trigonal CIn2OV4 in P-3m1 by HSE06 => volume per atom 13.4 Å3/atom